Computed values

When O adsorbed on monolayer Rh on Ir(111) is calculated with BEEF-vdW (VASP, free layers: 2, k points: 12, layers: 4, spin orbit: False), the adsorption energy ΔE_O at θ = 1/4 ML is -1.82 eV.